Simulation summary

Within PBEsol, Zr4GaSiC2 [No. 187] is found to have an E_f of -0.83 eV/atom.